Computed values

Q: What does rev-vdW-DF2 give for Hf3TiCN3 (space group #71)?
A: The D(E) averaged from about 0.2 eV below to about 0.2 eV above E_F is 0.305 states/eV per atom.

Q: What does LDA give for TiAgCu4 (space group F-43m) (+3% shear strain between [001] and [110])?
A: The D(E) averaged from about 0.2 eV below to about 0.2 eV above E_F is 0.690 states/eV per atom.

Task: estimate the rev-vdW-DF2 result for HfTaNbC3 (hafnium tantalum niobium carbide) (space group #156) ((11-20) biaxial strain, ε = +1.2%).
Answer: D(E) averaged from about 0.2 eV below to about 0.2 eV above E_F 0.296 states/eV per atom

Task: estimate the WC result for intermetallic HfTi2Ga (space group #123).
Answer: D(E) averaged from about 0.2 eV below to about 0.2 eV above E_F 0.889 states/eV per atom

Task: estimate the r²SCAN result for In3SbTe2 (space group #71) (under 1 GPa pressure).
Answer: D(E) averaged from about 0.2 eV below to about 0.2 eV above E_F 0.271 states/eV per atom

Task: estimate the LDA (VWN) result for intermetallic PtNi7 (space group #225).
Answer: D(E) averaged from about 0.2 eV below to about 0.2 eV above E_F 1.685 states/eV per atom, spin polarisation in the vicinity of the Fermi level -74.16 % and maximum spin magnetic moment on a single atom 0.772 μ_B

Task: estimate the HSE06 result for BaAu4Sb (space group F-43m).
Answer: D(E) averaged from about 0.2 eV below to about 0.2 eV above E_F 0.295 states/eV per atom

Q: What does WC give for SrLaPt2Zn2 (space group P-3m1) (remark: doubtful)?
A: The D(E) averaged from about 0.2 eV below to about 0.2 eV above E_F is 0.610 states/eV per atom.